## ordered Ag<sub>2</sub>HfS<sub>2</sub>Te<sub>0.5</sub>Se<sub>0.5</sub> [No. 8]
LDA results
remark: doubtful: it includes the strain energy of another functional's geometry
mixing energy relative to Ag<sub>2</sub>HfS<sub>2</sub>Se and Ag<sub>2</sub>HfS<sub>2</sub>Te in the C2/m structure: 7.100 meV/atom